{"compound": "nickel(II) stannate", "space_group": "No. 161", "method": "GGA-PBEsol", "remark": "not the ground state", "lowest q = 0 optical phonon frequency ν_opt (minus sign if imaginary) [cm⁻¹]": 152.6}
{"compound": "NiCuTe", "space_group": "No. 216", "system": "under 20 GPa pressure", "method": "PBEsol+DMFT", "maximum long-time d-shell magnetic moment in the paramagnetic phase [μ_B]": 0.035, "largest instantaneous d-electron local moment [μ_B]": 0.888, "quasiparticle mass renormalisation": 1.109}
{"compound": "LiZrPdGa", "space_group": "No. 216", "method": "WC", "ΔH_f [eV/atom]": -0.66}
{"compound": "Ti2S4Br3Cl", "space_group": "No. 1", "system": "cell parameters taken from Hf2S4Br3Cl", "method": "r2SCAN+D3(BJ)", "average nearest-neighbour interatomic distance [Å]": 2.336, "avg. NN distance at the Ti site (8 neighbors) [Å]": 2.584}
{"compound": "Al2B3As3Sb2", "space_group": "No. 44", "system": "under 16 GPa pressure", "method": "HSE", "V/N [Å³/atom]": 16.5}
{"compound": "dialuminum trisulfide", "space_group": "No. 44", "method": "HSE", "computed bandgap [eV]": 3.05, "experimental value": "Al2S3 (α, P61): band gap = 4.1 eV (300 K)"}
{"compound": "SrCaMgAsP", "space_group": "No. 36", "method": "r2SCAN+D3(BJ)-ATM", "average electronic part of the relative permittivity": 7.414, "long-wavelength index of refraction (isotropic average)": 2.723}
{"compound": "Ag2InGaSe4", "space_group": "No. 121", "method": "GGA-PBEsol", "elastic tensor component C44 [GPa]": 22.07, "Voigt-Reuss-Hill Poisson ratio ν_VRH": 0.371, "longitudinal sound speed in the polycrystalline material [km/s]": 3.694, "shear sound speed (polycrystalline) [km/s]": 1.674, "elastic-constant Debye temperature T_D [K]": 190.3}